DFT results

calcium beryllium germanide CaBe2Ge2 (space group P4/nmm), (100) surface, 5.9 Å thick layer by rSCAN → work function Φ 4.3 eV
WGeSi (space group I4mm), (100) surface, 8.2 Å thick layer by WC → work function Φ 4.7 eV
RuRh (space group C2/m), (001) surface, 13.8 Å film by DFT-PBE → work function Φ 4.6 eV
niobium carbide NbC, (001)-oriented slab, ca. 11 Å thick, outermost niobium exchanged for titanium by DFT-PBEsol → work function Φ 4.0 eV